- c-In2O3, (V_In–Hf_In) defect complex, q = -1, S = 1/2, 6-fold and 6-fold coordinated In sites with mean O–In distances of 2.18 and 2.19 Å, approximate C1 symmetry: r2SCAN on HSE06 geometries (remark: this charge is never the stable one) total net spin on hafnium atoms 0.00 electrons, total net spin on indium atoms -0.02 electrons, total net spin on oxygen atoms 1.02 electrons
- monoclinic HfO2 [P21/c], Sr on Hf's site next to Ta on Hf's site, charge -2, spin 1/2, about C1 symmetry: PBEsol on HSE06 geometries total net spin on hafnium atoms 0.17 electrons, total net spin on oxygen atoms 0.30 electrons, total net spin on strontium atoms 0.00 electrons, total net spin on tantalum atoms 0.53 electrons
- HfZrO4 [Pc, monoclinic], (W_Hf–Sr_Hf) defect complex, polar orthorhombic phase, alternating Hf/Zr (001) layers, charge state +1, S = 1/2, approximately C1 symmetry: r2SCAN on HSE06 geometries (remark: this charge is never the stable one) total net spin on hafnium atoms -0.02 electrons, total net spin on oxygen atoms 1.00 electrons, total net spin on strontium atoms 0.02 electrons, total net spin on tungsten atoms 0.00 electrons, total net spin on zirconium atoms -0.01 electrons